Simulation summary

| Formula | Space group | System | Method | Remark | Formation energy E_f [eV] |
|---|---|---|---|---|---|
| CsMn₂P₂ | I4/mmm, tetragonal | neutral vacancy on the P sublattice (VP), supercell size: 25 atoms, reference: pure elements | DFT-PBEsol | - | 3.6 |
| WMoGeSi3 | P21/m | neutral Si-on-W antisite, 24-atom cell, from the pure elements | PET-OMAD-S (machine-learned potential) | - | 3.8 |
| ordered Sc₀.₅Ga₀.₅N | P3m1, trigonal | neutral vacancy on the N sublattice (VN) (next to 3 Ga and 1 Sc), supercell size: 36 atoms, reference: pure elements | PET-OMat-S (machine-learned potential) | - | 2.5 |
| delafossite AgAlO₂ | R3̄m, rhombohedral | neutral vacancy on the Ag sublattice (VAg), supercell size: 28 atoms, reference: pure elements | TPSS | doubtful: it includes the strain energy of another functional's geometry | 1.2 |
| Laves phase CsBi₂ | Fd3̄m, cubic | neutral Bi self-interstitial (Biᵢ), Cs-rich limit, 24-atom supercell | r2SCAN+D3(BJ) | doubtful: it includes the strain energy of another functional's geometry | 2.7 |
| Ba2HfO4 | I4/mmm | neutral O vacancy (next to 2 Hf), 35-atom cell, from the pure elements | MACE-MPA-0 (machine-learned potential) | - | 5.9 |
| Ga₂Al₂SnO₈ | C2/m, monoclinic | neutral vacancy on the O sublattice (VO) (site 3 of 4), supercell size: 39 atoms, reference: pure elements | DFT-PBEsol | - | 5.8 |
| alpha-WO₃ | P4/nmm, tetragonal | neutral vacancy on the O sublattice (VO) (next to 1 W), O-rich limit, 32-atom supercell | DFT-PBEsol | - | 3.9 |
| Ge₂N₂O | Cm, monoclinic | neutral vacancy on the N sublattice (VN), supercell size: 30 atoms, reference: pure elements | MACE-MPA-0 (machine-learned potential) | - | 1.8 |
| Mo₂SSeTe₂ | P3m1, trigonal | neutral vacancy on the S sublattice (VS), supercell size: 24 atoms, reference: pure elements | PET-OMat-S+D3(BJ) (machine-learned potential) | - | 3.7 |
| Zn₃SSeTe | P3m1, trigonal | neutral vacancy on the Zn sublattice (VZn) (next to 4 Te), supercell size: 36 atoms, reference: pure elements | DFT-PBE | - | 1.4 |
| ordered Sc₀.₈Al₀.₂N | C2/m, monoclinic | neutral vacancy on the Sc sublattice (VSc) (site 1 of 2), supercell size: 30 atoms, reference: pure elements | DFT-PBE | - | 8.8 |
| ordered Sn₀.₂Si₀.₈C | I4̄, tetragonal | neutral Sn on the C site (SnC) (next to 4 Si), supercell size: 40 atoms, reference: pure elements | DFT-PBE | doubtful: it includes the strain energy of another functional's geometry | 7.3 |
| InAl₅As₆ | P1, triclinic | neutral vacancy on the As sublattice (VAs) (site 6 of 6), supercell size: 24 atoms, reference: pure elements | DFT-r2SCAN | - | 4.3 |
| Sc₂Au₂SnGe | P4̄m2, tetragonal | neutral Sn self-interstitial (Snᵢ), supercell size: 24 atoms, reference: pure elements | r2SCAN+D3(BJ) | - | 2.5 |
| BP | Imm2, orthorhombic | neutral vacancy on the B sublattice (VB), -1.2% biaxial (110) strain, 32-atom supercell, B-rich conditions | PW91 | doubtful: it includes the strain energy of another functional's geometry | 3.9 |
| spinel Na₂MoO₄ | - | neutral vacancy on the Mo sublattice (VMo), supercell size: 28 atoms, reference: pure elements | DFT-PBEsol | - | 17.0 |
| CoCuSi₄ | R3̄m, rhombohedral | neutral Cu on the Si site (CuSi) (10-fold site), supercell size: 24 atoms, reference: pure elements | PET-OMat-S (machine-learned potential) | - | 0.1 |
| ordered Zr₀.₂₅Ti₀.₇₅Si₂ | Amm2, orthorhombic | neutral vacancy on the Ti sublattice (VTi) (site 2 of 2), supercell size: 36 atoms, reference: pure elements | MS2 | doubtful: it includes the strain energy of another functional's geometry | 3.0 |
| MgAl2O4 | Imma | neutral Mg-on-Al antisite (4-fold site), 28-atom cell, from the pure elements | DFT-PBE | doubtful: it includes the strain energy of another functional's geometry | 3.6 |
| ordered GeS₀.₂₅Te₀.₇₅ | Pm, monoclinic | neutral vacancy on the Ge sublattice (VGe) (next to 2 S and 2 Te), supercell size: 32 atoms, reference: pure elements | DFT-r2SCAN | - | -0.3 |
| BaS₂ | C2/c, monoclinic | neutral vacancy on the Ba sublattice (VBa), Ba-rich limit, 24-atom supercell | DFT-PBE | doubtful | 6.2 |
| Mg₂SnSiN₄ | I4̄, tetragonal | neutral vacancy on the N sublattice (VN), supercell size: 32 atoms, reference: pure elements | PET-OMat-S+D3(BJ) (machine-learned potential) | - | 2.8 |
| HgZn₇S₆Se₂ | Cm, monoclinic | neutral vacancy on the Zn sublattice (VZn) (site 5 of 7), supercell size: 32 atoms, reference: pure elements | r2SCAN+SOC | doubtful: it includes the strain energy of another functional's geometry | 3.9 |
| Si₂CGe | P4̄m2, tetragonal | neutral interstitial Li (Liᵢ), supercell size: 32 atoms, reference: pure elements | r2SCAN+D3(BJ)-ATM+SOC | doubtful: it includes the strain energy of another functional's geometry | 0.4 |
| W₂Mo₂Ge₃Si₅ | Pm, monoclinic | neutral Ge on the Mo site (GeMo) (next to 3 Ge and 7 Si), supercell size: 24 atoms, reference: pure elements | DFT-r2SCAN | - | 5.9 |
| ScCd₃ | P6₃/mmc, hexagonal | neutral vacancy on the Sc sublattice (VSc), Cd-rich limit, 24-atom supercell | DFT-r2SCAN | - | 0.5 |
| KCrP₂S₇ | C2, monoclinic | neutral P on the S site (PS) (site 3 of 4), supercell size: 33 atoms, reference: pure elements | SevenNet-l3i5 (machine-learned potential) | - | 1.3 |
| zinc-blende CdTe | F-43m | neutral Cd vacancy, 32-atom cell, Cd-rich | DFT-PBEsol | doubtful | 2.3 |
| Ti₃CN₂ | C2/m, monoclinic | neutral vacancy on the Ti sublattice (VTi) (site 1 of 2), supercell size: 30 atoms, reference: pure elements | DFT-PBEsol | - | 5.2 |
| HfZrSe₃Te | P3m1, trigonal | neutral Hf on the Zr site (HfZr), supercell size: 24 atoms, reference: pure elements | revTPSS | doubtful: it includes the strain energy of another functional's geometry | 0.1 |
| K2TaNbO6 | Amm2 | neutral O vacancy (site 4 of 5), 30-atom cell, from the pure elements | WC | doubtful: it includes the strain energy of another functional's geometry | 5.7 |